Task: estimate the PBE+D3(BJ) result for Mo$_4$S$_3$Se$_5$ in Cm.
Answer: atomic volume 18.8 Å^3/atom